Computed values

[HSE06 on r²SCAN geometries] non-crystalline InGaZnO₄, O atom (bonded to 1 In, 1 Ga and 1 Zn; 3.55 Å from the defect) at interstitial H (charge -1; as H on metal; nearest metals In at 1.8 Å, In at 1.8 Å, Ga at 2.7 Å, Ga at 3.1 Å and In at 3.2 Å) (remark: such values missed their lab check; a learned potential made the glass; usually not the lowest form at this charge): C_Q(¹⁷O) = 3.75 MHz